Compound, Symmetry, Theory, Volume [Å³ per atom]
hexagonal intermetallic La3Ni2Pt13, P6/mmm, r2SCAN, 18.1
TiIrAu, Cmcm, r2SCAN, 15.8
rhombohedral potassium hexafluoroplatinate(V) (KPtF6), R-3, r2SCAN, 14.4
monoclinic ordered ZrGe0.5Si0.5, P2_1/m, r2SCAN, 18.2
La5Y3As8, R-3m, r2SCAN+rVV10, 27.5
cubic intermetallic Hf5Re24, I-43m, r2SCAN, 15.8
tetragonal cesium europium hydride (Cs2EuH4), I4/mmm, r2SCAN+rVV10, 24.7
Cu5AgAu4, P4/mmm, r2SCAN, 14.5